Simulation summary

compound	symmetry	system	method	result
Pd(001) on LiGaO2(100) (β-NaFeO2 structure)	-	-	r2SCAN+rVV10 with HSE06 band edges	electron barrier height 2.27 eV
MgSe2O5	Pbcn	V on Mg's site, in the growth that favours it most	r2SCAN with HSE06 band edges	midgap formation energy 1.38 eV